Task: estimate the r2SCAN+rVV10 result for Ba<sub>2</sub>Ag<sub>5</sub>Hg [Cmcm].
Answer: magnetization M 0.00 μB/atom

Q: What does r²SCAN give for Ta<sub>4</sub>Fe<sub>4</sub>Si<sub>7</sub> [I4/mmm]?
A: The magnetization M is 0.00 μB/atom.